DFT results

Compound, Symmetry, System, Theory, Remark, Result
HfRhP, Pnma, +3% biaxial strain in the (001) plane, TM, doubtful, electronic DOS in a window of about ±0.4 eV centered on the Fermi energy 0.246 states/eV per atom
TiRuAl, Amm2, -1.5% uniaxial strain along [001], r2SCAN, -, electronic DOS in a window of about ±0.4 eV centered on the Fermi energy 0.951 states/eV per atom; E_strained − E_unstrained 2.245 meV per atom; uniaxial normal stress (compression negative) -2.959 GPa
Pt₂CoPdNi₄Si₄, Amm2, -, r2SCAN+SOC, -, electronic DOS in a window of about ±0.4 eV centered on the Fermi energy 0.339 states/eV per atom
TiNb₂AlC₂, P6₃/mmc, -, r2SCAN, -, electronic DOS in a window of about ±0.4 eV centered on the Fermi energy 0.290 states/eV per atom; Voigt–Reuss–Hill shear modulus 138.8 GPa; Hill-averaged Young's modulus 338.6 GPa; elastic constant C11 380.6 GPa; elastic constant C12 106.0 GPa; elastic constant C13 123.5 GPa
Sc₄Ni₆SiGe, P-3m1, -, PBEsol, -, electronic DOS in a window of about ±0.4 eV centered on the Fermi energy 0.617 states/eV per atom
Sc₆AlN₇, I4/mmm, at 6 GPa, optB88-vdW, -, electronic DOS in a window of about ±0.4 eV centered on the Fermi energy 0.029 states/eV per atom
Sc₄TeS₂, Cmcm, +1% biaxial strain in the (010) plane, PBEsol, -, electronic DOS in a window of about ±0.4 eV centered on the Fermi energy 0.602 states/eV per atom; E_strained − E_unstrained 1.226 meV per atom; half-trace of the in-plane stress tensor (compression negative) 1.011 GPa
PtCu6Al7, P2/m, -, vdW-DF, -, electronic DOS in a window of about ±0.4 eV centered on the Fermi energy 0.275 states/eV per atom
BaSrPdAg3Ga4, I212121, -, r2SCAN, -, electronic DOS in a window of about ±0.4 eV centered on the Fermi energy 0.506 states/eV per atom
TiPdGe, Pnma, +0.5% uniaxial strain along [001], BEEF-vdW, "doubtful: the average over energy may be far from the value at the Fermi level itself, and can even change the other way", electronic DOS in a window of about ±0.4 eV centered on the Fermi energy 0.505 states/eV per atom
ScMn₂Al₅, I4/mmm, +1.6% biaxial strain in the (001) plane, PBEsol, -, electronic DOS in a window of about ±0.4 eV centered on the Fermi energy 0.488 states/eV per atom; maximum local spin moment 2.226 μ_B; E_strained − E_unstrained 5.926 meV per atom; half-trace of the in-plane stress tensor (compression negative) 3.767 GPa
La₂Cu₂O₅, Pbam, "+2.4% biaxial strain in the (001) plane, other dimensions held", r2SCAN, -, electronic DOS in a window of about ±0.4 eV centered on the Fermi energy 0.242 states/eV per atom; E_strained − E_unstrained 12.51 meV per atom; half-trace of the in-plane stress tensor (compression negative) 6.304 GPa
HfCr2N, Cm, -, PBEsol, doubtful, electronic DOS in a window of about ±0.4 eV centered on the Fermi energy 0.829 states/eV per atom; spin polarization ratio near the Fermi energy -5.73 %; maximum local spin moment 1.084 μ_B; energy difference ΔE with respect to the Cmmm ordered configuration 84.86 meV per atom
Pd₂AuTe₆, P-31m, P-31m order with 33% unlike pairs, r2SCAN, -, electronic DOS in a window of about ±0.4 eV centered on the Fermi energy 0.506 states/eV per atom; energy difference ΔE with respect to the P-31m arrangement having 67% dissimilar-atom pairs 6.487 meV per atom
CoPt₁₂Rh₃, P4/mmm, -, PBEsol, -, electronic DOS in a window of about ±0.4 eV centered on the Fermi energy 1.509 states/eV per atom; spin polarization ratio near the Fermi energy -8.55 %; maximum local spin moment 1.994 μ_B
Zr3Ni4Ge4, Immm, +2.4% biaxial strain in the (001) plane, SOGGA, -, electronic DOS in a window of about ±0.4 eV centered on the Fermi energy 0.454 states/eV per atom
Ti₂PtSiGe, Pmc2₁, -, r2SCAN, -, electronic DOS in a window of about ±0.4 eV centered on the Fermi energy 0.604 states/eV per atom
Ni₂Pd₄Cu₃Al₃, P3m1, -, revTPSS, -, electronic DOS in a window of about ±0.4 eV centered on the Fermi energy 0.510 states/eV per atom
Si₄Ge₇C₅, Pm, -, HSE06, -, electronic DOS in a window of about ±0.4 eV centered on the Fermi energy 0.160 states/eV per atom
HfZrZn₁₂In₂, I4/mmm, on the lattice of HfZrPd12In2, rMS-RPBEl, -, electronic DOS in a window of about ±0.4 eV centered on the Fermi energy 0.426 states/eV per atom
Mn₂NiPdAl₄, Pmmm, +4.5% biaxial strain in the (001) plane, r2SCAN, -, electronic DOS in a window of about ±0.4 eV centered on the Fermi energy 0.398 states/eV per atom; spin polarization ratio near the Fermi energy -0.90 %; maximum local spin moment 3.027 μ_B
Fe2Pt3Pd7, C2/m, on the lattice of Fe2Pt3Ni7, r2SCAN, -, electronic DOS in a window of about ±0.4 eV centered on the Fermi energy 0.702 states/eV per atom; spin polarization ratio near the Fermi energy -24.52 %; Voigt–Reuss–Hill shear modulus 148.3 GPa; Hill-averaged Young's modulus 405.0 GPa; maximum local spin moment 3.345 μ_B; Poisson's ratio (Hill) 0.365
RuIrNi2Cu8, I4/mmm, -, PBEsol, -, electronic DOS in a window of about ±0.4 eV centered on the Fermi energy 0.859 states/eV per atom; Voigt–Reuss–Hill shear modulus 69.93 GPa; Hill-averaged Young's modulus 188.3 GPa; elastic constant C11 283.6 GPa; elastic constant C12 168.6 GPa; elastic constant C13 179.8 GPa
TaCu₆Al₅, Cmmm, +0.8% biaxial strain in the (001) plane, r2SCAN+SOC, -, electronic DOS in a window of about ±0.4 eV centered on the Fermi energy 0.369 states/eV per atom; E_strained − E_unstrained 0.465 meV per atom; half-trace of the in-plane stress tensor (compression negative) 0.645 GPa
CrGa, Pm-3m, -1.6% uniaxial strain along [111], MS0, -, electronic DOS in a window of about ±0.4 eV centered on the Fermi energy 0.446 states/eV per atom; maximum local spin moment 3.419 μ_B
Pt₃ZrTeSe₇, P3m1, at 1 GPa, r2SCAN+rVV10, -, electronic DOS in a window of about ±0.4 eV centered on the Fermi energy 0.258 states/eV per atom
Nb₂SeS, Fmm2, -, GFN1-xTB (tight binding), -, electronic DOS in a window of about ±0.4 eV centered on the Fermi energy 1.869 states/eV per atom
W₃MoCu₂Co₁₀, P4/mmm, at 5 GPa, r2SCAN, -, electronic DOS in a window of about ±0.4 eV centered on the Fermi energy 0.691 states/eV per atom; spin polarization ratio near the Fermi energy -21.53 %
VTi₅ZrN₇, R3m, -, LDA, -, electronic DOS in a window of about ±0.4 eV centered on the Fermi energy 0.451 states/eV per atom
WSi₂ (tungsten disilicide), Pnma, +1.6% biaxial strain in the (001) plane, rev-vdW-DF2, -, electronic DOS in a window of about ±0.4 eV centered on the Fermi energy 0.104 states/eV per atom
Sn3CuNi2, R-3c, on the lattice of Sn3CuAg2, rMS-RPBEl, -, electronic DOS in a window of about ±0.4 eV centered on the Fermi energy 0.619 states/eV per atom
Pt₃ZnPbSb, Amm2, -, r2SCAN, -, electronic DOS in a window of about ±0.4 eV centered on the Fermi energy 0.347 states/eV per atom